Calculated properties

1. MnRh₂Sc (No. 225): r²SCAN density of states within about 0.2 eV of the Fermi level 0.451 states/eV per atom, mean Fermi velocity 3.920 10⁵ m/s, spin polarisation near the Fermi level 30.77 %, shear modulus (Hill average) 70.34 GPa, Young's modulus (Hill average) 183.8 GPa, elastic constant C11 246.0 GPa
2. D024 ZrPd3 (P63/mmc), (0001) surface, 16.1 Å film: GGA-PBEsol density of states within about 0.2 eV of the Fermi level 0.171 states/eV per atom
3. GeMnNi(001) surface (No. 62), 7.0 Å film: r²SCAN density of states within about 0.2 eV of the Fermi level 0.652 states/eV per atom, spin polarisation near the Fermi level -29.01 %, largest spin moment on one atom 4.091 μB
4. PdTe₈TiZr₂ (No. 6), two-dimensional (2D) nanosheet, 2 layers: optB88-vdW density of states within about 0.2 eV of the Fermi level 0.331 states/eV per atom
5. Cu₂NiTi(100) surface (No. 129), 9.2 Å film: HSE density of states within about 0.2 eV of the Fermi level 0.387 states/eV per atom
6. Mn₂Ta₃W(101) surface (No. 123), 11.7 Å film: HSE density of states within about 0.2 eV of the Fermi level 0.366 states/eV per atom, spin polarisation near the Fermi level 24.01 %, largest spin moment on one atom 4.357 μB
7. Co₃Fe₄(0001) surface (No. 166), 11.3 Å film: r2SCAN+rVV10 density of states within about 0.2 eV of the Fermi level 0.400 states/eV per atom, spin polarisation near the Fermi level -46.37 %, largest spin moment on one atom 3.269 μB
8. Pt2NiSi4 (R-3m), (10-11) surface, 9.7 Å film: GGA-PBEsol density of states within about 0.2 eV of the Fermi level 0.405 states/eV per atom
9. CoGeZr(010) surface (No. 62), 9.7 Å film: WC density of states within about 0.2 eV of the Fermi level 0.861 states/eV per atom
10. BiTi (No. 129): DFT-LDA density of states within about 0.2 eV of the Fermi level 0.828 states/eV per atom, mean Fermi velocity 3.910 10⁵ m/s
11. BRu₃ (No. 63): r2SCAN+D3(BJ)-ATM+SOC density of states within about 0.2 eV of the Fermi level 0.763 states/eV per atom
12. VP4 (C2/c): MS1 density of states within about 0.2 eV of the Fermi level 0.463 states/eV per atom
13. Co₈Fe(100) surface (No. 139), 14.8 Å film: HSE (remark: doubtful: the run may have ended in a false, metastable or unconverged electronic or spin state) density of states within about 0.2 eV of the Fermi level 0.261 states/eV per atom, spin polarisation near the Fermi level -6.23 %, largest spin moment on one atom 3.289 μB
14. InPd₃(0001) surface (No. 194), 6.8 Å film: HISS (remark: doubtful) density of states within about 0.2 eV of the Fermi level 0.229 states/eV per atom
15. PSiTa (No. 129): HSE density of states within about 0.2 eV of the Fermi level 0.179 states/eV per atom
16. Ca₂Pd₃Sb₂(100) surface (No. 12), 5.0 Å film: r²SCAN (remark: doubtful) density of states within about 0.2 eV of the Fermi level 0.631 states/eV per atom